Simulation summary

| formula | symmetry | method | elastic constant C15 [GPa] |
|---|---|---|---|
| ScInF6 | No. 148 | r2SCAN | -1.6 |